Calculated properties

At the rev-vdW-DF2 level, CO* → C* + O* on CO-precovered Ru(0001) (5.9 CO/nm²) (1.02 nm² surface supercell) (remark: this method missed its lab check on clean surfaces' barriers) shows a barrier height from the adsorbed reactant to the transition state of 2.02 eV, a reverse barrier referenced to the products adsorbed separately of 2.11 eV and a ΔEa,app (covered − clean), with gas-phase reference states of 0.12 eV.

At the rev-vdW-DF2 level, the reaction Al(CH3CH(CH3)O)(N(CH3)2)2* → Al(N(CH3)2)2* + CH3CH(CH3)O* on Al-terminated Al3Ti(110) (remark: this method missed its lab check) shows a barrier height from the adsorbed reactant to the transition state of 0.68 eV and an Ea,app (from the gas-phase reactant) of -2.34 eV.

At the RPBE//rev-vdW-DF2 level, the decomposition of surface-bound AlCl₂ to surface-bound AlCl and chlorine adatom on Rh(111) shows a barrier height from the adsorbed reactant to the transition state of 0.23 eV.

At the optB88-vdW//rev-vdW-DF2 level, the reaction Ir(CH3CH(CH2)CH3)(CO)3* → Ir(CO)3* + CH3CH(CH2)CH3* on Al/Ir-terminated IrAl(110) (remark: the same calculation in rev-vdW-DF2 missed its lab check; a lower path, on which other bonds change too, may exist) shows a barrier height from the adsorbed reactant to the transition state of 1.44 eV.

At the optB88-vdW//rev-vdW-DF2 level, the decomposition of surface-bound CH₃CH₂O to surface-bound CH₃CHO and hydrogen adatom on Co(0001) (remark: the same calculation in rev-vdW-DF2 missed its lab check) shows a barrier height from the adsorbed reactant to the transition state of 0.95 eV.

According to r2SCAN+rVV10//rev-vdW-DF2, scission of chemisorbed SiF₃I into adsorbed SiF₃ and adsorbed I on CsCl-type RuSi(110) with Ru/Si termination (remark: the same calculation in rev-vdW-DF2 missed its lab check) has a barrier height from the adsorbed reactant to the transition state of 0.37 eV and an Ea,app (from the gas-phase reactant) of -0.24 eV.

According to optB88-vdW//rev-vdW-DF2, cleavage of hydrogen from surface-bound CH₃CHCHN(CH₂)CH₂, with CH₂CHCHN(CH₂)CH₂ and H both staying adsorbed, on NiSi₂(111) terminated by silicon (remark: the same calculation in rev-vdW-DF2 missed its lab check) has a barrier height from the adsorbed reactant to the transition state of 1.20 eV.

According to RPBE//rev-vdW-DF2, the reaction MoO2(NH)Br* → MoO2(HBr)N* on Mo/N-terminated β-Mo2N(001) (remark: the program warned about an electronic state; a reactant or product has no intact minimum) has a barrier height from the adsorbed reactant to the transition state of 2.10 eV.

According to optB88-vdW//rev-vdW-DF2, the SiCl₂F₂* → SiCl₂F* + F* step on the Si-terminated IrSi(011) slab (axes b < a < c) (remark: the same calculation in rev-vdW-DF2 missed its lab check; further bonds break past the saddle) has a barrier height from the adsorbed reactant to the transition state of 0.87 eV and an Ea,app (from the gas-phase reactant) of 0.39 eV.

At the RPBE//rev-vdW-DF2 level, cleavage of chlorine from surface-bound MoCl₅, with MoCl₄ and Cl both staying adsorbed, on Mo₃Si(110) terminated by silicon (remark: the saddle has no imaginary mode on a rigid slab; it probably has a faster way to split) shows a barrier height from the adsorbed reactant to the transition state of 0.27 eV and an Ea,app (from the gas-phase reactant) of -1.74 eV.

According to r2SCAN+rVV10//rev-vdW-DF2, the breakup of surface-bound SiCl₂ into surface-bound SiCl and Cl fragments on (021)-oriented, Si-terminated C49 TiSi₂ (crystal axes chosen so that a < c < b) (remark: the same calculation in rev-vdW-DF2 missed its lab check) has a barrier height from the adsorbed reactant to the transition state of 0.60 eV and an Ea,app (from the gas-phase reactant) of -1.93 eV.

According to optB88-vdW//rev-vdW-DF2, the reaction COOH* → CO* + OH* on Si-terminated tetragonal MoSi2(112) (remark: the same calculation in rev-vdW-DF2 missed its lab check) has a barrier height from the adsorbed reactant to the transition state of 0.62 eV.